Simulation summary

With ωB97X-D3(BJ), we obtain for the reactant-side complex (gas-phase protolysis, Mo(NH$_{2}$)Cl$_{4}$ + NH$_{3}$ → Mo(NH$_{2}$)$_{2}$Cl$_{3}$ + HCl) (2S+1 = 2) a ΔS(298 K, 1 bar) relative to separated reactants of -144.6 J/(mol K), a total Hirshfeld charge of the reactant 1 fragment of -0.21 e and a sum of atomic spin populations over the first reactant of 0.98.
With ωB97X-D3(BJ), we obtain for the post-reaction complex of the gas-phase protolysis HfF$_{3}$I + HI → HfF$_{2}$I$_{2}$ + HF (spin singlet) a ΔS(298 K, 1 bar) relative to separated reactants of -125.0 J/(mol K) and a total Hirshfeld charge of the reactant 1 fragment of -0.07 e.